DFT results

Compound; Space group; System; Functional; Result
SiAsSe; Pnna; -; r2SCAN+rVV10; "vibrational Helmholtz free energy at 50 K 40 meV atom⁻¹; vibrational Helmholtz free energy at 100 K 36 meV atom⁻¹; vibrational Helmholtz free energy at 200 K 19 meV atom⁻¹; vibrational Helmholtz free energy at 298 K -8 meV atom⁻¹; vibrational Helmholtz free energy at 600 K -133 meV atom⁻¹; vibrational Helmholtz free energy at 1000 K -356 meV atom⁻¹"
HgAu2F8; #124; mobile electrons; r2SCAN with spin–orbit coupling; "thermopower S with 1e+18 carriers/cm³ at 900 K -685 μV K⁻¹; thermopower S with 1e+19 carriers/cm³ at 900 K -487 μV K⁻¹; thermopower S with 1e+20 carriers/cm³ at 900 K -292 μV K⁻¹; thermopower S with 1e+21 carriers/cm³ at 900 K -113 μV K⁻¹"
Na8TiAs4; #227; -; DFT-r2SCAN; "max. phonon frequency 319 cm^-1; maximum ωLO(Γ) 319 cm^-1; average phonon frequency 151 cm^-1; ΘD from the first moment of the phonon DOS 289 K; largest phonon band gap 69 cm^-1; vibrational energy at 0 K 28.0 meV atom⁻¹"
La4CuO7; #12; T/K = 600; DFT-r2SCAN; "50% thermal conductivity accumulation frequency 54 cm^-1; 90% thermal conductivity accumulation frequency 236 cm^-1"